Calculated properties

According to r2SCAN meta-GGA, O3-NaTiO2 (R-3m) has a calculated density of 4.02 g/cm^3, a decomposition energy ΔEd (compound minus competing phases) of -4 meV atom⁻¹, a cohesive energy of the solid of 5.56 eV/atom and a density of states at the Fermi level of 0.29 per eV per atom.